## HfTaN₂ (10-10) surface (space group P-3m1, trigonal), slab thickness = 7.7 Å
HSE12s results
electronic DOS in a window of about ±0.2 eV centered on the Fermi energy: 0.448 states/eV per atom

## YRuSi (space group P4/nmm), (100) surface, 18.7 Å film
GGA-PBEsol results
electronic DOS in a window of about ±0.2 eV centered on the Fermi energy: 0.759 states/eV per atom

## Sc₂Pt₅Zn (100) surface (space group Pbam, orthorhombic), slab thickness = 13.9 Å
r2SCAN+SOC results
electronic DOS in a window of about ±0.2 eV centered on the Fermi energy: 0.295 states/eV per atom

## ZrW₄Mo₅ (101) surface (space group P4/mmm, tetragonal), slab thickness = 12.4 Å
rev-vdW-DF2 results
electronic DOS in a window of about ±0.2 eV centered on the Fermi energy: 0.770 states/eV per atom

## Mn₂Rh₆B (111) surface (space group Fm-3m, cubic), slab thickness = 4.5 Å
HSE results
electronic DOS in a window of about ±0.2 eV centered on the Fermi energy: 0.476 states/eV per atom
spin polarisation near the Fermi level: -17.70 %
maximum site-projected spin moment: 4.462 μB

## Mg6Bi2N (space group Fm-3m)
GGA-PBEsol results
electronic DOS in a window of about ±0.2 eV centered on the Fermi energy: 0.321 states/eV per atom

## Ti₃Co₂Au₃ (10-10) surface (space group P-62m, hexagonal), slab thickness = 17.6 Å
r²SCAN results
electronic DOS in a window of about ±0.2 eV centered on the Fermi energy: 0.801 states/eV per atom

## Ca5RhPd4 (space group P4/mmm), (101) surface, 10.3 Å film
r²SCAN results
electronic DOS in a window of about ±0.2 eV centered on the Fermi energy: 0.405 states/eV per atom

## TbB₆ (space group Pm-3m, cubic)
r²SCAN results
electronic DOS in a window of about ±0.2 eV centered on the Fermi energy: 1.634 states/eV per atom
spin polarisation near the Fermi level: -94.89 %
maximum site-projected spin moment: 5.647 μB

## SrZnGa (11-20) surface (space group P6₃/mmc, hexagonal), slab thickness = 4.5 Å
r²SCAN results
remark: doubtful
electronic DOS in a window of about ±0.2 eV centered on the Fermi energy: 0.867 states/eV per atom

## W (110) surface (space group Pm-3n, cubic), slab thickness = 15.1 Å
r²SCAN results
electronic DOS in a window of about ±0.2 eV centered on the Fermi energy: 0.722 states/eV per atom

## Y6Rh5Cu (space group Cmmm), (010) surface, 21.5 Å film
GGA-PBEsol results
electronic DOS in a window of about ±0.2 eV centered on the Fermi energy: 0.547 states/eV per atom